Computed values

Crystal	System	Functional	Remark	Result
SiO₂(101) (α-cristobalite, 4.9 single silanols/nm²)	reaction Mg-O-H* + GaMe3 → Mg-O-GaMe2* + CH4 (next cycle's ligand exchange; following O-H* + MgCp2 → O-Mg(C5H5)* + CpH and then O-Mg(C5H5)* + H2O → O-Mg(OH)* + CpH; the grafted Mg is bonded to two O and one OH of the surface), calculated in a cell of 1.63 square nanometers	HSE06-D3(BJ)//r2SCAN+rVV10	not checked against measurements; the starting surface has a lower form	pre-reaction adsorption energy (negative = energetically favorable) -1.28 eV; ΔE_rxn (separated reactants → separated products) -1.20 eV; ΔE_rxn from separated reactants to products still adsorbed on the surface -1.30 eV; gaseous product desorption energy 0.10 eV
clean adatom-covered Si(111)-(2×2) surface	reaction SiH2I2(g) → SiH2I* + I* (dissociative adsorption; SiH2I goes to the Si rest atom and I to the Si adatom) at an adatom and the nearest rest atom (bare Si and bare Si), cell cross-section 1.54 nm² parallel to the surface	r2SCAN+rVV10	not checked against measurements	ΔE_ads before reaction (negative if bound) -0.61 eV; reaction energy relative to the separated reactants -2.44 eV
Ge(100)-(2×1):H with one H per dimer atom	etch step (*Ge)2GeI2 + HI(g) → (*Ge)GeI3 + *GeH (HI breaking the Ge-Ge back bond; once the site has reacted with 1 HI), computational cell spanning 1.28 nm² in the surface plane	rev-vdW-DF2//r2SCAN+rVV10	not checked against measurements	energy of adsorption before reaction (negative = favourable) -0.27 eV; reaction energy from separated reactants to product -0.45 eV